Calculated properties

compound, space group, method, remark, formation energy [eV per atom]
Zr₂Mg, C2/m, LDA, doubtful: it includes the strain energy of another functional's geometry, 0.07